isolated slab with 8 metal-atom layers built from bulk P21/c HfO2 in the (011) orientation, 5 H2O(ads) per side per cell, cell area 37 Å² by r2SCAN+rVV10 (remark: not checked against measurements; some molecules are loosely bound and turn easily; sensitive to the arrangement of H; the k-mesh can miss a band edge) -> average bulk-based EA of the two surfaces 1.23 eV
polar o-phase (Pca21) ZrO2 (101) film with 8 layers of metal ions and vacuum on both sides, polar axis ∥ c, 1 O removed and 1 NH put in instead at each surface of a 37 Å² cell by r2SCAN+rVV10 (remark: not checked against measurements; it may have no barrier to the lower form; sensitive to the arrangement of H; only metastable; the k-mesh can miss a band edge) -> EA (bulk band edge, negative polar face) 2.60 eV
a free-standing (100) film of 6 cation layers cut from rutile (P42/mnm) GeO2, 2×2 cell, with 5 H2O taken up on each face per 51 Å² cell by one-shot HSE06 on r2SCAN+rVV10 orbitals and geometries (remark: not checked against measurements; some molecules are loosely bound and turn easily; sensitive to the arrangement of H; the k-mesh can miss a band edge) -> average bulk-based EA of the two surfaces 3.77 eV
freestanding Al2O3 thin film with (001) surfaces and 6 cation layers derived from the bulk θ structure (C2/m), indices referred to a 11.8 × 2.9 × 5.6 Å cell, in-plane lattice parameters optimized, as-cut areas used, clean surfaces by HSE06 on r2SCAN+rVV10 geometries (remark: not checked against measurements; the k-mesh can miss a band edge) -> average bulk-based EA of the two surfaces 4.41 eV
a free-standing (111) film of 10 cation layers cut from polar orthorhombic (Pca21) Hf0.5Zr0.5O2, polar axis c, Hf and Zr in alternate planes, bare by r2SCAN+rVV10 (remark: not checked against measurements; the k-mesh can miss a band edge) -> EA (bulk band edge, positive polar face) 0.78 eV, EA (bulk band edge, negative polar face) 4.73 eV